(11-20) hexagonal RaPtP surface (#187) by r2SCAN => WF 2.73 eV